DFT results

NbBe8Sn7As16 in I-4 by r2SCANh -> energy of formation -0.23 eV/atom
Zn₃Mg₈SrTe₁₂ in #1 by r2SCAN+rVV10 -> shear modulus 12 GPa, Young's modulus 32 GPa
AlSr₂Ge₃ in #62 by r2SCAN+rVV10 -> shear modulus 33 GPa, Young's modulus 82 GPa
corundum-type Nb₂Mg₄O₉ by r2SCAN+rVV10 -> net moment 0.00 μB/atom